{"formula": "monoclinic YSc3InN5", "sg": "Cm", "case": "neutral V(N) (next to 1 In and 5 Sc), 30-atom supercell, elemental reference states", "xc": "PBEsol", "remark": "doubtful: it includes the strain energy of another functional's geometry", "E_form [eV]": 2.98}
{"formula": "pyrite-type platinum diantimonide", "sg": "Pa-3", "case": "neutral V(Sb), 24-atom host supercell, Sb-rich regime", "xc": "r²SCAN", "E_form [eV]": 2.72}
{"formula": "BaPbTi2O6", "sg": "Pmm2", "xc": "PBEsol", "unit-cell edge length a [Å]": 3.933, "unit-cell edge length b [Å]": 7.851, "lattice parameter c [Å]": 4.099}
{"formula": "(11-20) hexagonal ordered Zr0.5Ti0.5N surface", "sg": "P-6m2", "case": "7.7 Å slab", "xc": "LDA", "workfunction [eV]": 3.82}
{"formula": "(11-20) wurtzite gallium monophosphide surface", "case": "5.8 Å slab", "xc": "PBE", "mean distance to the closest neighbouring atom [Å]": 2.352, "film thickness measured between the outermost atomic centers [Å]": 4.255, "closest atom–atom distance [Å]": 2.323}
{"formula": "BiSbTe3", "sg": "R3m", "case": "sheet, 1 layer", "xc": "PBE+D3(BJ)", "mean distance to the closest neighbouring atom [Å]": 3.051, "distance between the outermost atomic planes [Å]": 7.494, "unit-cell edge length a [Å]": 4.294}
{"formula": "hcp lutecium", "xc": "r²SCAN", "DOS within ~0.2 eV of E_F [states/eV per atom]": 1.676, "mean Fermi speed [10⁵ m/s]": 2.995}
{"formula": "orthorhombic MgZnSiO4", "sg": "Imma", "case": "Sb(Mg), substitution level 1/4", "xc": "PBEsol", "unit-cell edge length a [Å]": 5.603, "unit-cell edge length b [Å]": 6.028, "lattice parameter c [Å]": 8.549, "average distance from the dopant site to its 4 nearest neighbors [Å]": 2.176, "ΔV/V (per-atom volumes) [%]": 4.568}